trigonal TiVNb2N4 (P-3m1, no. 164), neutral vanadium monovacancy, supercell size: 32 atoms by revPBE => average DOS within approximately ±0.4 eV of the Fermi level 0.472 states/eV per atom, DOS spin polarization near E_F 16.71 %, net μ_spin per cell 3.92 μ_B, largest single-site spin moment (m_max) 1.047 μ_B
orthorhombic TiNbCaSrO6 (Pmmm, no. 47) by PBEsol => average DOS within approximately ±0.4 eV of the Fermi level 0.202 states/eV per atom
hexagonal ordered Ta0.5Nb0.5C (P-6m2, no. 187) by PBEsol => average DOS within approximately ±0.4 eV of the Fermi level 0.739 states/eV per atom
monoclinic Ni3PtCo2Si6 (Pm, no. 6), nickel-site palladium (site 1 of 3), Pd doping level: 8.33% by LDA => average DOS within approximately ±0.4 eV of the Fermi level 0.280 states/eV per atom
rutile-type ruthenium(IV) oxide, oxygen-site fluorine, on 1 of 16 sublattice sites by PBE => average DOS within approximately ±0.4 eV of the Fermi level 0.618 states/eV per atom
tetragonal gallium bismuthide (GaBi) (P4/nmm, no. 129), gallium-site cadmium, Cd doping level: 25% by LDA => average DOS within approximately ±0.4 eV of the Fermi level 0.471 states/eV per atom
hexagonal WNbS2Te2 (P-6m2, no. 187) by rev-vdW-DF2 => average DOS within approximately ±0.4 eV of the Fermi level 0.518 states/eV per atom, Hill-averaged shear modulus G_H 13.40 GPa, Hill-averaged Young's modulus 36.27 GPa, c11 81.72 GPa, c12 67.20 GPa, c13 13.77 GPa
monoclinic Nb5HfN6 (C2/m, no. 12) by r2SCAN => average DOS within approximately ±0.4 eV of the Fermi level 0.351 states/eV per atom
monoclinic Co2VTiSi2 (P2_1/m, no. 11) by LDA => average DOS within approximately ±0.4 eV of the Fermi level 0.739 states/eV per atom
tetragonal Al2CuTi (P4/mmm, no. 123), neutral copper monovacancy, supercell size: 32 atoms by PBEsol => average DOS within approximately ±0.4 eV of the Fermi level 0.497 states/eV per atom
tetragonal IrLaSi3 (I4mm, no. 107), neutral antisite iridium on the lanthanum sublattice, supercell size: 25 atoms by r2SCAN => average DOS within approximately ±0.4 eV of the Fermi level 0.292 states/eV per atom
orthorhombic nickel trialuminide (NiAl3) (Cmmm, no. 65), neutral aluminum monovacancy (next to 8 Al and 4 Ni), supercell size: 32 atoms by r2SCAN => average DOS within approximately ±0.4 eV of the Fermi level 0.368 states/eV per atom
hexagonal Cu2ScN2Cl (P-6m2, no. 187), scandium-site zirconium, on 1 of 4 sublattice sites by r2SCAN => average DOS within approximately ±0.4 eV of the Fermi level 0.743 states/eV per atom
hexagonal Ag3Au (P-6m2, no. 187), gold-site platinum, Pt doping level: 11.1% by vdW-DF => average DOS within approximately ±0.4 eV of the Fermi level 0.297 states/eV per atom
alpha-sodium ferrite (R-3m, no. 166) by r2SCAN (remark: not the ground state) => average DOS within approximately ±0.4 eV of the Fermi level 0.027 states/eV per atom, DOS spin polarization near E_F 0.68 %, largest single-site spin moment (m_max) 3.957 μ_B [expt.: NaFeO2 (β, Pna21): ordered moment = 4.2 μB (for Fe, 290 K)]
tetragonal AlCu2Co (P4mm, no. 99), copper-site manganese (next to 2 Al, 4 Co and 8 Cu), on 1 of 16 sublattice sites by r2SCAN => average DOS within approximately ±0.4 eV of the Fermi level 0.499 states/eV per atom, DOS spin polarization near E_F -30.00 %, net μ_spin per cell 10.86 μ_B, largest single-site spin moment (m_max) 3.547 μ_B
famatinite Cu3SbS4 (I-42m, no. 121) by BLYP => average DOS within approximately ±0.4 eV of the Fermi level 0.293 states/eV per atom
Ta2TiMoC2 (P3m1), Mn substituting for Ti, 1 in 4 by PBEsol => average DOS within approximately ±0.4 eV of the Fermi level 0.472 states/eV per atom, DOS spin polarization near E_F 3.10 %, net μ_spin per cell 0.506 μ_B, largest single-site spin moment (m_max) 0.928 μ_B
monoclinic NiPt3Si4 (Pm, no. 6), silicon-site aluminum (next to 2 Ni and 4 Pt), on 1 of 16 sublattice sites by r2SCAN => average DOS within approximately ±0.4 eV of the Fermi level 0.253 states/eV per atom
CaSiGe (R3m), Sb substituting for Ge, 25% Sb by MS2 => average DOS within approximately ±0.4 eV of the Fermi level 0.325 states/eV per atom
orthorhombic W3NbSe8 (Pmm2, no. 25), tungsten-site bismuth (site 3 of 3), on 1 of 6 sublattice sites by r2SCAN+rVV10 => average DOS within approximately ±0.4 eV of the Fermi level 0.397 states/eV per atom
rock-salt SnP (Fm-3m) by LDA => average DOS within approximately ±0.4 eV of the Fermi level 0.354 states/eV per atom
monoclinic Nb4Ta2C3 (C2/m, no. 12), neutral niobium monovacancy (site 2 of 2), supercell size: 27 atoms by r2SCAN => average DOS within approximately ±0.4 eV of the Fermi level 0.453 states/eV per atom
filled skutterudite Fe4LaP12, neutral phosphorus monovacancy, supercell size: 34 atoms by revPBE => average DOS within approximately ±0.4 eV of the Fermi level 0.241 states/eV per atom
cubic Co2Ta4N (Fd-3m, no. 227), neutral boron at an interstitial site, supercell size: 28 atoms by vdW-DF-cx => average DOS within approximately ±0.4 eV of the Fermi level 0.926 states/eV per atom, DOS spin polarization near E_F -7.71 %, net μ_spin per cell 4.043 μ_B, largest single-site spin moment (m_max) 0.595 μ_B
hexagonal ordered W0.8Mo0.2N (P-6m2, no. 187), neutral nitrogen monovacancy (site 2 of 3), supercell size: 40 atoms by AM05 => average DOS within approximately ±0.4 eV of the Fermi level 0.441 states/eV per atom
CsCl-type ruthenium aluminide, neutral antisite ruthenium on the aluminum sublattice, supercell size: 32 atoms by TPSS => average DOS within approximately ±0.4 eV of the Fermi level 0.810 states/eV per atom
orthorhombic PtIrSi2 (Pmn2_1, no. 31) by revTPSS (remark: doubtful: the average over energy may be far from the value at the Fermi level itself, and can even change the other way) => average DOS within approximately ±0.4 eV of the Fermi level 0.146 states/eV per atom
YB4 (P4/mbm), neutral Y vacancy, 40-atom cell by rSCAN => average DOS within approximately ±0.4 eV of the Fermi level 0.129 states/eV per atom
TiTaSi2 (P-6m2), Zr substituting for Ti, 11.1% Zr by PBEsol => average DOS within approximately ±0.4 eV of the Fermi level 0.505 states/eV per atom
cubic trinickel tetrasulfide (Ni3S4) (Fd-3m, no. 227), neutral nickel monovacancy (6-fold site), supercell size: 28 atoms by PBEsol => average DOS within approximately ±0.4 eV of the Fermi level 0.586 states/eV per atom
AlTi2N MAX phase, titanium-site tin, on 1 of 16 sublattice sites by RPBE => average DOS within approximately ±0.4 eV of the Fermi level 0.435 states/eV per atom